First-principles data

compound & symmetry & case & experiment & functional & result \\
\hline
TiIr$_{2}$Zn & Fm$\bar{3}$m, cubic & - & - & DFT-HSE06 & net magnetic moment 0.00 μB per atom \\
Ca$_{2}$Ge & Fm$\bar{3}$m, cubic & temperature: 300 & - & Boltzmann equation in r2SCAN & mean lattice thermal conductivity in r2SCAN at 300 K 6.5 W/(m K); lattice thermal conductivity in its worst direction at 300 K by the Boltzmann equation in r2SCAN 6.50 W/(m K); ratio of the best direction's lattice thermal conductivity to the worst's at 300 K by the Boltzmann equation in r2SCAN 1.00; mean width of the phonons, as a share of their frequency, at 300 K by the Boltzmann equation in r2SCAN 1.61 %; share of the lattice thermal conductivity that is tunnelling between modes at 300 K by the Boltzmann equation in r2SCAN 3.73 % \\
ordered Ga$_{0.25}$Al$_{0.75}$As & R3m, rhombohedral & (11$\bar{2}$6) face & - & DFT-r2SCAN & surface energy 0.99 J/m² \\
Ni$_{2}$BeSi & Fm$\bar{3}$m, cubic & - & - & isotropic Eliashberg theory in r2SCAN & superconducting temperature by isotropic Eliashberg theory in r2SCAN 0.5 K \\
ζ-V$_{2}$O$_{5}$ & C2/m, monoclinic & temperature: 300 & V2O5 (Pmmn): thermal conductivity 4.4 W/(m K) (298 K) & DFT-HSE06 & lattice thermal conductivity along c at 300 K by the Boltzmann equation in HSE06 3.69 W/(m K) \\
K$_{2}$NaSbSe$_{2}$S$_{2}$ & Fmm2, orthorhombic & - & - & DFT-r2SCAN & electronic permittivity 4.34 \\
RbSnBi & I-42d & (112) surface & - & DFT-r2SCAN & surface energy 0.19 J/m² \\
LaTiSbO$_{6}$ & P312, trigonal & temperature: 300 & - & Boltzmann equation in PET-MAD, on a structure that the potential relaxed and DFT didn't & share of the lattice thermal conductivity that is tunnelling between modes at 300 K by the Boltzmann equation in a learned potential 4.64 %; share of the heat-carrying phonons' scattering that is by four-phonon collisions at 300 K by the Boltzmann equation in a learned potential 5.1 %; free path beyond which half of the heat is carried at 300 K by the Boltzmann equation in a learned potential 23.8 nm; lattice thermal conductivity along a at 300 K by the Boltzmann equation in a learned potential 5.78 W/(m K); lattice thermal conductivity along b at 300 K by the Boltzmann equation in a learned potential 5.78 W/(m K); lattice thermal conductivity along c at 300 K by the Boltzmann equation in a learned potential 4.81 W/(m K) \\
ZnSb$_{2}$ & Pna2$_{1}$, orthorhombic & temperature: 600, bands: hse06, carriers: electrons, doping: 19 & - & r2SCAN's bands fitted to HSE06's (with spin-orbit coupling) & band gap of the bands used, in HSE06 with spin-orbit coupling 1.17 eV \\
LiAlSi$_{2}$As$_{4}$ & I$\bar{4}$, tetragonal & - & - & DFT-r2SCAN & shear modulus 39 GPa; Young's modulus 97 GPa \\
Fe$_{8}$Co$_{3}$Au & P4/mmm, tetragonal & start: PBEsol & - & G0W0@PBEsol & lifetime of electrons at 2 eV by G0W0 from PBEsol 3.3 fs; inelastic mean free path of electrons at 2 eV by G0W0 from PBEsol 1.0 nm; lifetime of holes at 2 eV by G0W0 from PBEsol 4.1 fs; inelastic mean free path of holes at 2 eV by G0W0 from PBEsol 0.5 nm; inelastic mean free path of electrons at 5 eV by G0W0 from PBEsol 1.2 nm; ratio of majority to minority electrons' paths at 2 eV by G0W0 from PBEsol 37.6 \\
Ta$_{3}$In$_{5}$Pb$_{2}$Bi$_{5}$ & P4/nmm, tetragonal & - & - & DFT-PBEsol & shear modulus 14 GPa; Young's modulus 38 GPa \\
ordered Ga$_{0.25}$Al$_{0.75}$ & R$\bar{3}$m, rhombohedral & - & - & DFT-r2SCAN & volume 16.1 Å³ per atom \\
MgZn4S5 & I-4 & - & - & DFT-HSE06 & calculated band gap 3.64 eV \\
BeGaAlO$_{4}$ & Pnma, orthorhombic & temperature: 300 & - & Boltzmann equation in r2SCAN & mean lattice thermal conductivity at 300 K by the Boltzmann equation in r2SCAN 16.06 W/(m K); lattice thermal conductivity in r2SCAN at 300 K in the worst direction 10.6 W/(m K); ratio of the best direction's lattice thermal conductivity to the worst's at 300 K by the Boltzmann equation in r2SCAN 1.89; mean width of the phonons, as a share of their frequency, at 300 K by the Boltzmann equation in r2SCAN 0.96 %; share of the lattice thermal conductivity that is tunnelling between modes at 300 K by the Boltzmann equation in r2SCAN 3.20 % \\
Te$_{3}$Se$_{3}$ & Cm, monoclinic & (021) face & - & r2SCAN+rVV10 & surface energy 0.10 J/m² \\